First-principles data

Zn2FeSbO6 (space group P21/m) by r2SCAN+U shifted to the HSE06 gap -> refractive index at 589 nm in a direction 26° from the a axis 2.16, principal index of refraction at λ = 589 nm with vibration direction 27° from c 2.19, RI at 589 nm (along b) 2.20
NaSrInCl6 (space group P-31c, trigonal) by r2SCAN+rVV10 shifted to the HSE06 gap -> refractive index extrapolated to infinite wavelength 1.71, electronic part of the relative permittivity (ε_el) 2.91, index of refraction at 589 nm 1.73, optical anisotropy Δn in the long-wavelength limit 0.016, birefringence value (Δn) at λ = 589 nm 0.017, Abbe coefficient 39
Rh2TaSi (space group Cmcm, orthorhombic) by r²SCAN -> number of 4d electrons per rhodium atom in filled states 8.3, barycentre of the filled part of the Rh 4d band referenced to the Fermi energy -3.41 eV, number of 5d electrons per tantalum atom in filled states 3.8, barycentre of the filled part of the Ta 5d band referenced to the Fermi energy -3.03 eV, number of 3p electrons per silicon atom in filled states 2.8, barycentre of the filled part of the Si 3p band referenced to the Fermi energy -4.79 eV
Ba2SmInTe5 (space group Cmc21, orthorhombic) by r2SCAN+rVV10 -> shear elastic modulus 18.0 GPa, elastic modulus (E) 45.6 GPa, Poisson ratio (ν) 0.27, mass density 5.94 g/cm3, K 32.0 GPa, elastic anisotropy index Aᵁ 0.61
Sc3Bi2Sb (space group Immm, orthorhombic) by r2SCAN+rVV10 -> number of 5s electrons per antimony atom in filled states 1.6, barycentre of the filled part of the Sb 5s band referenced to the Fermi energy -9.52 eV, number of 5p electrons per antimony atom in filled states 4.0, barycentre of the filled part of the Sb 5p band referenced to the Fermi energy -2.67 eV
TiVInC (space group P-3m1) by r²SCAN -> elastic stiffness constant C11 294 GPa, elastic stiffness constant C12 60.3 GPa, elastic stiffness constant C13 79.2 GPa, elastic stiffness constant C33 274 GPa, elastic stiffness constant C44 103 GPa, elastic stiffness constant C14 -0.3 GPa
ordered IrIn0.5Ga0.5 (space group P4/mmm, tetragonal) by r²SCAN -> ratio of absorption cross-section to particle volume for a small sphere suspended in water at wavelengths of 400 to 700 nm 18 μm²/μm³, ratio of absorption cross-section to particle volume for a small sphere suspended in water at wavelengths of 700 to 1350 nm 7.7 μm²/μm³
Cs2MoBr5Cl (space group Fmm2, orthorhombic) by r2SCAN+U+rVV10 -> shortest Mo–Cl distance 2.38 angstrom, shortest Mo–Br distance 2.55 angstrom, shortest Cs–Br distance 3.69 angstrom